Simulation summary

amorphous SiO$_2$ surface at a coverage of 4.1 F atoms per nm², C atom (bonded to 2 H, C and P) of intact adsorbed BuPO3H2, coverage 0.69 per nm²
functional: r2SCAN ΔSCF on r2SCAN+rVV10 geometries
remark: its lab check passed, but had no case like this; one small patch, and a learned potential made the glass; the surface is metastable, as it has a lower form
core-level C 1s binding energy (from the vacuum level of the adsorbate-free surface, calibrated to one measured line): 291.76 eV

am-Al$_2$O$_3$ with a surface OH concentration of 7.2 per nm², C atom (bonded to H, O and 2 C; one of 4 alike) of intact adsorbed Ti(OiPr)4, coverage 0.45 per nm²
functional: PBEsol ΔSCF on r2SCAN+rVV10 geometries
remark: its lab check passed, but had no case like this; one small patch, and a learned potential made the glass; the surface is metastable, as it has a lower form; a bond of the surface opens
core-level C 1s binding energy (from the vacuum level of the adsorbate-free surface, calibrated to one measured line): 291.63 eV

($\bar{1}$11) face of monoclinic-phase HfO$_2$ hydroxylated to 2.3 terminal and 2.3 bridging OH nm⁻² with 2.3 coadsorbed H$_2$O nm⁻², C atom (in C2H6Ga; bonded to 3 H and Ga; one of 2 alike) of the adsorbed product of the step O-H* + GaMe3 → O-GaMe2* + CH4, coverage 0.76 per nm²
functional: r2SCAN ΔSCF on r2SCAN+rVV10 geometries
remark: its lab check passed, but had no case like this; the product may have lower forms
core-level C 1s binding energy (from the vacuum level of the adsorbate-free surface, calibrated to one measured line): 288.63 eV

bare β-Si$_3$N$_4$ (0001) surface, C atom (bonded to H and 2 C) of intact adsorbed RuCp2, coverage 0.67 per nm²
functional: r2SCAN ΔSCF on r2SCAN+rVV10 geometries
remark: its lab check passed, but had no case like this; the surface is metastable, as it has a lower form; partly dissociated, with a bond stretched by over 18%; less sure, as electrons probably drifted into a level that the hole pulls down
core-level C 1s binding energy (from the vacuum level of the adsorbate-free surface, calibrated to one measured line): 289.93 eV